First-principles data

We ran r²SCAN+U on ThNpO4 (space group P4/mmm) (remark: the magnetic order is undecided) and found that its total magnetic moment per atom is 0.5 μB/atom.
We ran r2SCAN on YAg2Zn2GaTe2O12 (space group I41/acd) and found that its total magnetic moment per atom is 0.0 μB/atom.
We ran r²SCAN+rVV10 on K2Se3 (space group Immm) and found that its total magnetic moment per atom is 0.0 μB/atom.
We ran r²SCAN+U on orthorhombic nickel orthogermanate (space group Pnma, no. 62) and found that its total magnetic moment per atom is 0.0 μB/atom.
We ran r2SCAN on ScHfSiAs (space group R3m) and found that its total magnetic moment per atom is 0.0 μB/atom.
We ran r²SCAN+rVV10 on triclinic O4 Pb1 Pt2 (space group P-1, no. 2) and found that its total magnetic moment per atom is 0.0 μB/atom.
We ran r2SCAN on In4Sn2Bi (space group I4/mmm) and found that its total magnetic moment per atom is 0.0 μB/atom.
We ran PBEsol on orthorhombic Ge2 Rh3 (space group Cmcm, no. 63) and found that its total magnetic moment per atom is 0.0 μB/atom.